Computed values

Li9SbAs2 [Immm] by DFT-PBEsol (remark: doubtful) -> mean electronic relative permittivity 9.134, long-wavelength refractive index (mean over directions) 3.022
Mg2Cd2SeTe3 [Amm2] by DFT-PBEsol (remark: doubtful) -> mean electronic relative permittivity 6.828, long-wavelength refractive index (mean over directions) 2.613